Q: What does DFT-PBEsol give for YMoGa (space group P4/nmm)?
A: The lowest zone-center optical phonon frequency (negative if imaginary) is 100.4 cm-1.

Task: estimate the DFT-PBEsol result for Ga$_7$P$_2$N$_2$Sb$_3$ (space group R3m).
Answer: lowest zone-center optical phonon frequency (negative if imaginary) 27.53 cm-1